Computed values

We ran PBEsol ΔSCF on r2SCAN+rVV10 geometries on a C atom (in C7H9Ru; bonded to 3 C and Ru) of the adsorbed product of the step O-H* + Ru(EtCp)(dmpd) → O-Ru(EtCp)* + Hdmpd (dmpd = 2,4-dimethylpentadienyl) on OH-terminated α-cristobalite SiO2(101) bearing 4.9 single Si–OH groups per square nanometer (0.61 nm⁻² coverage) (remark: not checked against measurements; the product may have lower forms) and found that its core-level C 1s binding-energy shift (relative to C bonded to 3 C and Ru in gaseous Ru(EtCp)(dmpd), 1.42, 1.43, 1.50 and 2.23 Å from its heavy neighbours) is 0.44 eV.